Simulation summary

PBE+D3(BJ) gives a free-standing 2D crystal of orthorhombic MgSn<sub>5</sub>O<sub>6</sub> in Pmm2 (number of layers: 2) (remark: doubtful) an electron affinity (EA) of 2.82 eV.
GGA-PBEsol gives the (11-20) surface of Ga3Al2As5 in R3m (4.0 Å film) an electron affinity (EA) of 3.76 eV.
PBE+D4 gives the (101) surface of Bi2O2Se in I4/mmm (11.1 Å film) an electron affinity (EA) of 3.17 eV.
r2SCANh predicts that a free-standing 2D crystal of BP has an electron affinity (EA) of 4.01 eV.
HSEsol predicts that a slab model of the (001) surface of AlTaO<sub>4</sub> (around 10 angstroms thick, outermost oxygen swapped out for tellurium) has an electron affinity (EA) of 4.14 eV.
r²SCAN gives a sheet of AlN an electron affinity (EA) of 2.09 eV.
HSE06@PBE gives a (10-10) slab of zincite (ZnO) (11.4 Å slab) an electron affinity (EA) of 4.86 eV. In experiments on it, the electron affinity is 4.6 eV (single crystal, (10-10) face, sputtered and annealed, extrapolated to time zero after annealing, ARUPS).
GGA-PBE gives wurtzite HgTe(10-10) (12.0 Å slab) an electron affinity (EA) of 4.56 eV. In the lab, HgTe (F-43m) shows an electron affinity of 5.5 eV.
DFT-LDA predicts that a free-standing 2D crystal of beta-GaS in P6<sub>3</sub>/mmc (number of layers: 4) has an electron affinity (EA) of 4.31 eV.
r²SCAN gives a free-standing 2D crystal of ZrSnS<sub>4</sub> an electron affinity (EA) of 6.26 eV.
r²SCAN gives a slab model of the (110) surface of BN (around 8 Å in thickness) an electron affinity (EA) of 3.78 eV.
HSE06@PBE gives β-Ge<sub>3</sub>N<sub>4</sub>(0001) in P6<sub>3</sub>/m (7.8 Å slab) an electron affinity (EA) of 4.93 eV.